Q: What does GGA-PBE give for Pd2SiGe [#26]?
A: The density of electronic states g(E) within roughly 0.4 eV on either side of the Fermi level is 0.268 states/eV per atom.

Task: estimate the GGA-PBE result for v_{P}^× (next to 3 Mo and 3 Ta) in TaWMoP3 [#156] (supercell size: 24 atoms).
Answer: density of electronic states g(E) within roughly 0.4 eV on either side of the Fermi level 0.499 states/eV per atom

Q: What does SCAN give for SnAu2Ag4In5 [#8]?
A: The density of electronic states g(E) within roughly 0.4 eV on either side of the Fermi level is 0.303 states/eV per atom.

Q: What does DFT-LDA give for Nb2MoReS8 [Pmm2]?
A: The density of electronic states g(E) within roughly 0.4 eV on either side of the Fermi level is 0.507 states/eV per atom.

Task: estimate the GGA-PBE result for O_{N} in Ti4BNS2 [#164] (on 1 of 4 sublattice sites).
Answer: density of electronic states g(E) within roughly 0.4 eV on either side of the Fermi level 0.313 states/eV per atom

Task: estimate the GGA-PBE result for CuInSnGeO6 [#146].
Answer: density of electronic states g(E) within roughly 0.4 eV on either side of the Fermi level 0.151 states/eV per atom and formation energy referenced to the R3 phases of CuInSn2O6 and CuInGe2O6 34.83 meV/atom

Q: What does DFT-LDA give for ZrPtS2Se2 [#156]?
A: The density of electronic states g(E) within roughly 0.4 eV on either side of the Fermi level is 0.145 states/eV per atom.

Q: What does r²SCAN give for Pb_{Sb} in La2Sb [#139] (on 1 of 10 sublattice sites)?
A: The density of electronic states g(E) within roughly 0.4 eV on either side of the Fermi level is 1.087 states/eV per atom.

Q: What does PW91 give for CsCl-type CoFe (remark: doubtful)?
A: The density of electronic states g(E) within roughly 0.4 eV on either side of the Fermi level is 0.786 states/eV per atom and the spin polarisation near the Fermi level is -62.12 %.

Task: estimate the r²SCAN result for O_{N} (next to 4 Nb and 2 Ta) in TaNbN2 [#44] (on 1 of 16 sublattice sites).
Answer: density of electronic states g(E) within roughly 0.4 eV on either side of the Fermi level 0.080 states/eV per atom

Q: What does GGA-PBEsol give for S_{As} in GaAlNAs [#156] (11.1% S substitution)?
A: The density of electronic states g(E) within roughly 0.4 eV on either side of the Fermi level is 0.110 states/eV per atom.

Q: What does GGA-PBEsol give for ZrTaC2 [#25]?
A: The density of electronic states g(E) within roughly 0.4 eV on either side of the Fermi level is 0.276 states/eV per atom.

Task: estimate the optB88-vdW result for Ge_{Ga} in Hf5Ga3 [#193] (8.33% Ge substitution).
Answer: density of electronic states g(E) within roughly 0.4 eV on either side of the Fermi level 0.639 states/eV per atom

Q: What does optB86b-vdW give for WTe2 [#31]?
A: The density of electronic states g(E) within roughly 0.4 eV on either side of the Fermi level is 0.293 states/eV per atom.

Q: What does LAK give for Pt2CuIn [P4/mmm]?
A: The density of electronic states g(E) within roughly 0.4 eV on either side of the Fermi level is 0.264 states/eV per atom.

Q: What does GGA-PBEsol give for a neutral Y vacancy in C15 YIr2 [Fd-3m] (24-atom cell)?
A: The density of electronic states g(E) within roughly 0.4 eV on either side of the Fermi level is 0.786 states/eV per atom.

Task: estimate the r2SCAN+rVV10+SOC result for Ta_{Sn}^× in Ba2TaSnO6 [#123] (supercell size: 40 atoms).
Answer: density of electronic states g(E) within roughly 0.4 eV on either side of the Fermi level 0.176 states/eV per atom

Q: What does GGA-PBE give for v_{Cu}^× in WCu [#123] (supercell size: 32 atoms)?
A: The density of electronic states g(E) within roughly 0.4 eV on either side of the Fermi level is 0.707 states/eV per atom.

Q: What does r²SCAN give for a neutral Ni vacancy in MnNi2In [Fm-3m] (32-atom cell)?
A: The density of electronic states g(E) within roughly 0.4 eV on either side of the Fermi level is 0.507 states/eV per atom, the spin polarisation near the Fermi level is -35.35 %, the total magnetic moment per cell is 39.18 μB and the largest atomic spin magnetic moment is 3.977 μB.

Task: estimate the GGA-PBEsol result for Ga_{Ge} (next to 6 Co and 3 Ti) in Ti3Co3Ge2Si [#143] (on 1 of 6 sublattice sites).
Answer: density of electronic states g(E) within roughly 0.4 eV on either side of the Fermi level 0.727 states/eV per atom

Q: What does GGA-PBE give for ZrTaCN [#156]?
A: The density of electronic states g(E) within roughly 0.4 eV on either side of the Fermi level is 0.227 states/eV per atom.

Task: estimate the GGA-PBE result for Sn_{Al} in Pt3Al [#140] (on 1 of 8 sublattice sites) (remark: doubtful: the average over energy may be far from the value at the Fermi level itself, and can even change the other way).
Answer: density of electronic states g(E) within roughly 0.4 eV on either side of the Fermi level 0.523 states/eV per atom

Task: estimate the DFT-LDA result for TiSnSe4 [#164] (biaxially strained by +1% in the (0001) plane).
Answer: density of electronic states g(E) within roughly 0.4 eV on either side of the Fermi level 0.304 states/eV per atom

Q: What does WC give for Au_{Ag} (site 2 of 5) in Ag5CuSn2 [#6] (ε_biaxial = +0.8%, strain plane (001) in the ordered-cell basis, Au doping level 5%)?
A: The density of electronic states g(E) within roughly 0.4 eV on either side of the Fermi level is 0.257 states/eV per atom.

Task: estimate the GGA-PBE result for As_{C} (3-fold site) in NbSiC2 [#160] (on 1 of 14 sublattice sites).
Answer: density of electronic states g(E) within roughly 0.4 eV on either side of the Fermi level 0.382 states/eV per atom

Q: What does r²SCAN give for v_{O}^× (next to 1 Fe and 1 Nb) in Ba2FeNbO6 [#123] (supercell size: 30 atoms) (remark: not the ground state)?
A: The density of electronic states g(E) within roughly 0.4 eV on either side of the Fermi level is 0.165 states/eV per atom, the spin polarisation near the Fermi level is -50.47 %, the total magnetic moment per cell is 12.5 μB and the largest atomic spin magnetic moment is 3.660 μB.

Q: What does GGA-PBE give for HfZrN2 [#2]?
A: The density of electronic states g(E) within roughly 0.4 eV on either side of the Fermi level is 0.319 states/eV per atom.

Q: What does GGA-PBEsol give for Bi_{Si} in Hf2CSi [#31] (on 1 of 8 sublattice sites)?
A: The density of electronic states g(E) within roughly 0.4 eV on either side of the Fermi level is 0.467 states/eV per atom.

Task: estimate the BLYP result for a neutral Sn interstitial in CoSn2 [I4/mcm] (24-atom cell).
Answer: density of electronic states g(E) within roughly 0.4 eV on either side of the Fermi level 0.508 states/eV per atom

Q: What does revPBE give for Hf2Ti3CN4 [#160]?
A: The density of electronic states g(E) within roughly 0.4 eV on either side of the Fermi level is 0.355 states/eV per atom.

Task: estimate the GGA-PBE result for Mo6AlPt [#200].
Answer: density of electronic states g(E) within roughly 0.4 eV on either side of the Fermi level 0.684 states/eV per atom

Task: estimate the DFT-LDA result for Nb_{W} in TaWSe4 [#187] (on 1 of 4 sublattice sites) (remark: doubtful).
Answer: density of electronic states g(E) within roughly 0.4 eV on either side of the Fermi level 0.496 states/eV per atom